First-principles data

amorphous Na2Si2O5, reaction Na-O + NH3 → Na-NH2 + H-O of one molecule with one Na-O bond, at one 2.33 Å bond picked as typical, with the attacked Na bonded to 5 O, and the leaving O to 1 Si and 3 Na at angles of 94°, 101° and 113° to the bond, in the product by r²SCAN+rVV10 (remark: a learned potential made the glass; other bonds change too; the attacked bond doesn't fully break) → QTAIM charge of the attacked Na center 0.86 e, Bader charge of the leaving oxygen -1.48 e, AIM charge on the nitrogen atom from the reactant molecule -1.40 e, Bader charge on the transferred H atom 0.64 e